Calculated properties

| compound | symmetry | case | method | remark | result |
|---|---|---|---|---|---|
| YAgCd | C2/m | in the YAgAl lattice | DFT (PBEsol) | - | calculated band gap 0.00 eV |
| cubic perovskite TlNiF3 | Pm-3m | - | r2SCAN0 | - | largest spin moment on one atom 1.831 μB |
| Fe₄Co₃NiB₄ | Amm2 | - | r2SCAN meta-GGA | doubtful: two programs disagree under PBEsol | reflectance at 589 nm 54.42 %; extinction coefficient at 589 nm 3.236; extinction coefficient at 193 nm 1.965 |
| FeCo₄In₅ | P4/mmm | - | DFT (PBEsol) | - | formation energy 0.13 eV per atom |
| Hf₂CSb | P6₃/mmc | - | optPBE-vdW | without LO-TO splitting | highest zone-center phonon frequency 548 cm⁻¹ |
| ordered Ba₀.₅Sr₀.₅Ga₂O₄ | P1 | - | MACE-MPA-0 (machine-learned potential) | - | shear modulus (Hill average) 31.86 GPa; Young's modulus (Hill average) 81.05 GPa; Poisson's ratio (Hill average) 0.272; longitudinal speed of sound in a polycrystal 4.642 km/s; transverse speed of sound in a polycrystal 2.597 km/s; elastic Debye temperature 342.5 K |
| SrCu₃InS₄ | Ama2 | - | r2SCANh | - | onset of strong absorption (10 per μm) 2.823 eV; reflectance at 589 nm 23.68 %; refractive index at 589 nm 2.893; extinction coefficient at 589 nm 0.079; refractive index at 193 nm 2.474; extinction coefficient at 193 nm 1.607 |
| KFeO₃ | R3̄ | - | DFT (PBEsol) | - | volume 13.0 Å³ per atom |
| Na₃LuCl₆ | R3 | - | SCAN | doubtful: it includes the strain energy of another functional's geometry | formation energy -2.28 eV per atom |
| La2Pt4Al3Si | P-4m2 | - | LAK | doubtful: it includes the strain energy of another functional's geometry | formation energy -1.21 eV per atom |
| Ag₄HgGe₂O₇ | Cc | - | r2SCAN meta-GGA | - | calculated band gap 0.16 eV |
| CaCu₂Al | R3̄m | - | vdW-DF3-opt2 | without LO-TO splitting | highest zone-center phonon frequency 334 cm⁻¹ |
| ordered MgAs₀.₅Sb₁.₅ | Cmc2₁ | - | SevenNet-l3i5 (machine-learned potential) | without LO-TO splitting | highest zone-center phonon frequency 232 cm⁻¹ |
| Sc₂Ti₆N | Fm3̄m | - | HSE06 hybrid DFT | - | density of states within about 0.2 eV of the Fermi level 0.880 states/eV per atom |
| InSe | I4/mmm | - | OFR2 | - | density of states within about 0.2 eV of the Fermi level 0.112 states/eV per atom |
| AlSiGe₂C₃N | Pm | - | HSE06 hybrid DFT | - | mean distance from the Al site to its 4 nearest neighbours 1.963 Å |
| ordered Ga₀.₂₅Al₀.₇₅P₀.₅Sb₀.₅ | Amm2 | - | DFT (PBEsol) | - | bulk modulus 67 GPa |
| YCo₂As₂ | I4/mmm | - | DFT (PBEsol) | - | lattice constant a 3.937 Å; lattice constant c 9.876 Å; density 7.737 g/cm³; mean distance to the nearest neighbour 2.450 Å |
| WTi2Se6 | P-6m2 | - | rev-vdW-DF2 | - | formation energy -0.85 eV per atom |
| CsLuTe2 | P63/mmc | - | HSE06 hybrid DFT | - | calculated band gap 2.08 eV |
| Ca2GeAs2 | Cmc21 | - | PBEsol+D3(BJ) | doubtful: it includes the strain energy of another functional's geometry | formation energy -0.90 eV per atom |
| Au₂InPd₇Sn₂ | Cm | at 10 GPa | DFT (PBEsol) | - | volume 15.5 Å³ per atom |
| CdZrSi₂O₇ | C2 | - | HSE06 hybrid DFT | - | mean electron effective mass 0.55 electron masses |
| Ag₅Pd₃ | P2/m | in the Ag₅Cu₃ lattice | r2SCAN meta-GGA | - | mean distance to the nearest neighbour 2.703 Å; mean distance from the Pd site to its first shell of neighbours 2.758 Å |
| MoWCoNi₂Si₄ | P1 | - | r2SCAN+rVV10 | - | density of states within about 0.4 eV of the Fermi level 0.461 states/eV per atom |
| CuAl₃ | P6₃/mmc | - | DFT (PBEsol) | - | density of states within about 0.2 eV of the Fermi level 0.400 states/eV per atom |
| BaSrHgGe | F4̄3m | - | PET-OMAD-S (machine-learned potential) | - | volume 30.8 Å³ per atom |
| Sr₂Ca₂AsBiO | I4mm | -1.5% biaxial strain parallel to (110) | r2SCAN meta-GGA | - | median energy of the optical transitions 4.181 eV; energy relative to the unstrained cell 4.742 meV/atom; mean in-plane stress, positive in tension -1.846 GPa |
| Co₃NiGe₄ | C2/m | - | HSE12s | - | calculated band gap 0.00 eV |
| C₁₂H₄F₄Br₂O₂ | P1̄ | - | r2SCAN+D3(BJ) | - | bulk modulus 11 GPa |
| CH₃N₃O₂Se | P1̄ | (010) biaxial strain, ε∥ = +1.6%, ε⊥ = 0 | r2SCAN meta-GGA | - | calculated smallest direct gap 4.102 eV |
| CoAsS₃ | C2/m | in the CoPS₃ lattice | rev-vdW-DF2 | - | calculated band gap 0.00 eV |